First-principles data

PBE predicts that the (0001) surface of hcp Au (P63/mmc) (21.9 Å film) has an average nearest-neighbor distance of 2.922 Å, a height difference between the highest and lowest nuclei in the film of 19.50 Å and a minimum nearest-neighbour distance of 2.922 Å.